We ran LAK on r2SCAN geometries on an O atom (neighbours Ga at 1.89 Å (which has 6 O), In at 2.11 Å (5 O), In at 2.26 Å (4 O); 2.88 Å from the defect) at an O vacancy (charge 0; the missing O was bonded to 2 In and 1 Ga; nearest metals Ga at 1.7 Å, In at 1.9 Å, In at 2.7 Å, In at 3.5 Å and In at 3.6 Å) in amorphous InGaZnO4 (remark: such values missed their lab check; a learned potential made the glass) and found that its electric quadrupole coupling constant C_Q of the O-17 nucleus is 3.70 MHz and its η (EFG) is 0.33.